First-principles data

ordered Hf0.5Zr0.5S2, freestanding sheet, biaxial in-plane strain ε = -1.5% by r2SCAN => conduction band minimum below the vacuum level 5.3 eV
K2TaNbO6 (P4/mmm), +4.5% shear strain between [110] and [001] by PET-OMat-S (machine-learned potential) => E_strained − E_unstrained 7.677 meV per atom, shearing stress (τ) 4.160 GPa